First-principles data

formula  symmetry  functional  mean Bader basin volume (Ba) [Å³]  mean Bader basin volume (Pd) [Å³]  mean Bader basin volume (Sn) [Å³]
Ba1 Pd6 Sn4  P-6m2, no. 187  DFT-r2SCAN  24.8  19.8  19.5